First-principles data

KNaZn2F6 (Fm-3m) | SCAN (remark: doubtful: the cell and its end members may not have kept one structure) | enthalpy of mixing ΔH<sub>mix</sub> from the Pm-3m end members KZnF<sub>3</sub> and NaZnF<sub>3</sub> 3.986 meV atom⁻¹